Computed values

DFT-HSE06 gives a substitutional potassium impurity at the tantalum site (KTa) in anosovite-type tritantalum pentanitride (8f Wyckoff site, 6 N neighbours, mean distance 2.09 Å) a closest potassium–nitrogen distance, charge state +4 of 2.53 Å, a displacement of K from the lattice site in charge state +4 of 1.65 Å, a closest potassium–nitrogen distance, charge state +2 of 2.43 Å, a displacement of K from the lattice site in charge state +2 of 2.14 Å, a closest potassium–nitrogen distance, charge state -2 of 2.39 Å and a displacement of K from the lattice site in charge state -2 of 0.75 Å.